Ni₇Co in #225 | AM05 | net spin moment 0.76 μ_B/atom
Zn₂CdBeSe₄ in #25 | PET-OMat-S (machine-learned potential) (remark: without LO-TO splitting) | highest-frequency Γ mode without LO–TO splitting 480 1/cm
IrCoZr₂La in #63 | r²SCAN+rVV10 | ΔHf -0.46 eV/atom
GaIn₅P₆ in #157 | DFT (PBEsol) (remark: without LO-TO splitting) | highest-frequency Γ mode without LO–TO splitting 348 1/cm
Na2PbI4 in Cmmm | DFT (r2SCAN) | lowest Γ-point phonon frequency excluding acoustic modes (imaginary reported as negative) 33.72 1/cm | orientationally averaged electronic relative permittivity εr,∞ 3.984 | n∞ (orientational average) 1.996
KTlPb2Br6 in R3 | rev-vdW-DF2 | compression modulus 17 GPa
SnPdY₂ in #38 | DFT (PBEsol) | bulk resistivity at room temperature 60.3 μΩ-cm
AuNiIn in F-43m, on the lattice of AuAgIn | DFT (PBEsol) | net spin moment 0.00 μ_B/atom
RhMoV₆ in #65 | hybrid DFT (HSE06) | atomic volume 13.3 Å3/atom
KFr₂SbH₂F₄ in #139 | hybrid DFT (HSE06) | computed E_gap 2.75 eV
GaNb₂Ti in #123 | DFT (r2SCAN) | atomic volume 16.8 Å3/atom
Ag₃Pd₄ in #139 | r²SCAN+SOC | D(E) averaged from about 0.2 eV below to about 0.2 eV above EF 0.692 states/eV per atom